Q: What does PBE give for GaAl₂As₂Sb (space group I-4m2, no. 119)?
A: The ΔE_f is -0.31 eV per atom.

Task: estimate the r2SCAN result for ScAl₂N₃ (space group I-4m2, no. 119).
Answer: ΔE_f -1.65 eV per atom

Q: What does r2SCAN+rVV10 give for AuCu3-type ScIn₃ (space group Pm-3m, no. 221) (remark: doubtful: it includes the strain energy of another functional's geometry)?
A: The ΔE_f is -0.42 eV per atom.

Task: estimate the LDA result for InB₃N₄ (space group P-43m, no. 215).
Answer: ΔE_f -0.52 eV per atom

Task: estimate the LDA result for TaVGe (space group P3m1, no. 156).
Answer: ΔE_f 0.08 eV per atom

Q: What does AM05 give for Ba₇Sr (space group Fm-3m, no. 225)?
A: The ΔE_f is 0.12 eV per atom.

Q: What does r2SCAN give for HfTaN₂ (space group P-6m2, no. 187)?
A: The ΔE_f is -1.53 eV per atom.

Task: estimate the PET-MAD-S 1.6 (machine-learned potential) result for MoVC₂ (space group R3m, no. 160).
Answer: ΔE_f 0.17 eV per atom

Q: What does PBE give for TaSiC₂ (space group R3m, no. 160) (remark: doubtful: it includes the strain energy of another functional's geometry)?
A: The ΔE_f is 0.07 eV per atom.

Q: What does optB88-vdW give for NiMo (space group Pm-3m, no. 221)?
A: The ΔE_f is 0.26 eV per atom.

Q: What does PBE give for MoPt (space group Pmma, no. 51)?
A: The ΔE_f is -0.32 eV per atom.

Q: What does PBE give for AlB2N2P (space group P3m1)?
A: The ΔE_f is -0.59 eV per atom.

Task: estimate the PBE result for HfZrTiN3 (space group I4mm) (remark: doubtful: it includes the strain energy of another functional's geometry).
Answer: ΔE_f -1.71 eV per atom

Task: estimate the PBE result for A15 V3Sn (space group Pm-3n) (remark: doubtful: it includes the strain energy of another functional's geometry).
Answer: ΔE_f -0.07 eV per atom
Experiment gives V3Sn (Pm-3n) a formation enthalpy of -66.9 kJ/mol (cubic, 298 K).

Q: What does PET-OMAD-S (machine-learned potential) give for GaAlSb₂ (space group R-3m, no. 166)?
A: The ΔE_f is 0.03 eV per atom.

Q: What does PET-OMat-S (machine-learned potential) give for AgNi (space group P-3m1)?
A: The ΔE_f is 0.22 eV per atom.

Task: estimate the PET-OMAD-S (machine-learned potential) result for MoSi3C4 (space group P3m1).
Answer: ΔE_f 0.02 eV per atom

Q: What does vdW-DF-C09 give for AlPSe4 (space group I-4)?
A: The ΔE_f is -0.36 eV per atom.

Q: What does PET-OMAD-S (machine-learned potential) give for Heusler TiRu₂Al?
A: The ΔE_f is -0.77 eV per atom.

Task: estimate the PET-OMAD-S (machine-learned potential) result for WVSi₄ (space group P4/mmm, no. 123).
Answer: ΔE_f -0.49 eV per atom

Q: What does LDA give for LaSc₃P₄ (space group Pm-3m, no. 221)?
A: The ΔE_f is -1.42 eV per atom.

Q: What does PBE give for Rb₄ICl₃ (space group Pm-3m, no. 221)?
A: The ΔE_f is -1.86 eV per atom.

Q: What does BLYP give for HfRh₃ (space group Pm-3m, no. 221) (remark: doubtful: it includes the strain energy of another functional's geometry)?
A: The ΔE_f is -0.67 eV per atom.

Task: estimate the PBE result for V₃NbN₄ (space group P4/mmm, no. 123) (remark: doubtful: it includes the strain energy of another functional's geometry).
Answer: ΔE_f -0.96 eV per atom

Q: What does PBEsol give for MgAuSn (space group P6₃mc, no. 186)?
A: The ΔE_f is -0.36 eV per atom.

Q: What does PBEsol give for GePbC₂ (space group P-4m2, no. 115)?
A: The ΔE_f is 1.00 eV per atom.

Task: estimate the PBEsol result for TaWMoRu (space group F-43m, no. 216).
Answer: ΔE_f -0.09 eV per atom

Task: estimate the PBEsol result for ZrHfC (space group R3m, no. 160).
Answer: ΔE_f -0.70 eV per atom

Q: What does PET-OMat-S (machine-learned potential) give for NbRuAl₂ (space group I-4m2, no. 119)?
A: The ΔE_f is -0.35 eV per atom.

Task: estimate the PET-OMat-S (machine-learned potential) result for potassium iododichloride (space group R-3m, no. 166).
Answer: ΔE_f -1.22 eV per atom

Q: What does LDA give for NaLi₂As (space group Fm-3m, no. 225)?
A: The ΔE_f is -0.64 eV per atom.

Q: What does r2SCAN give for Mo₃Al (space group Immm, no. 71)?
A: The ΔE_f is -0.11 eV per atom.